Computed values

Cd2HgZnTe4 [P3m1] | GGA-PBEsol | volume 32.7 Å³/atom
Ga2S3 [R-3c], on the lattice of Sc2S3 | r²SCAN (remark: doubtful) | mean distance to the nearest neighbour 2.507 Å
P [#38], -1% biaxial strain in the (001) plane | revPBE0 | calculated smallest direct gap 2.481 eV [measured: unstrained P (black, Cmce): band gap 0.31 eV (electrical and photoconductivity measurements)]
In3 Ir1 Mg3 Ni2 [#189] | optPBE-vdW | volume 17.8 Å³/atom
O6 S1 Sr1 Te1 [#146] | r²SCAN+D3(BJ)-ATM | formation energy -1.49 eV/atom
In3GaSe2S2 [R3m] | PBEsol+D3 | lowest optical phonon at the zone centre (negative if imaginary) 28.46 cm⁻¹
Bi2 Ca1 S4 [#166] | r²SCAN+rVV10 | electron effective mass 0.31 m_e
CdB2 [P6/mmm] | LDA | calculated band gap 0.00 eV
B2 CoAl [#221], +1% biaxial strain in the (111) plane | MS-PBEl | density of states within about 0.2 eV of the Fermi level 0.423 states/eV per atom | mean Fermi velocity 2.807 10⁵ m/s | energy relative to the unstrained cell 3.097 meV/atom | mean in-plane stress, positive in tension 4.406 GPa
Hf2 Sn3 W1 [#166] | HSE | density of states within about 0.2 eV of the Fermi level 0.755 states/eV per atom | shear modulus (Hill average) 23.21 GPa | Young's modulus (Hill average) 65.83 GPa | elastic constant C11 157.1 GPa | elastic constant C12 122.0 GPa | elastic constant C13 98.20 GPa
Ba2 Bi1 Br1 Ca2 Te2 [#139] | AM05 | calculated band gap 0.52 eV
B1 Hf1 N1 Nb1 [#160] | HSE | density of states within about 0.2 eV of the Fermi level 0.299 states/eV per atom | mean Fermi velocity 6.815 10⁵ m/s